Calculations on a (110) slab of MoWTaSi<sub>6</sub> (I4mm) (4.5 Å film) with DFT (PBEsol) yield a surface energy per unit area of 2.38 J/m^2.
Calculations on the (001) surface of BaH4O2Br2 (C2/c) (3.8 Å film) with HSE12s yield a calculated band-gap energy of 5.43 eV.